First-principles data

According to PBE, CeBe4N4 (I4/m) has a rigidity modulus of 127.5 GPa and an E of 315 GPa.